Simulation summary

- C28H26N4NiS4 in No. 2: r²SCAN+rVV10 mean electron mass 20.00 electron masses
- AgLaO2 in No. 166: DFT (r2SCAN) mean electron mass 0.83 electron masses
- K5VO4F2 in Amm2: DFT (r2SCAN) mean electron mass 8.60 electron masses
- Cl12NNbP2 in No. 15: r²SCAN+rVV10 mean electron mass 12.00 electron masses
- ullmannite-type IrSSb: DFT (r2SCAN) mean electron mass 1.60 electron masses
- F8Ni3Rb2 in No. 12: r²SCAN+U mean electron mass 20.00 electron masses
- KNa2CuO2 in I4mm: DFT (r2SCAN) mean electron mass 0.79 electron masses
- AgInSeTe in No. 24: r²SCAN+rVV10 mean electron mass 0.07 electron masses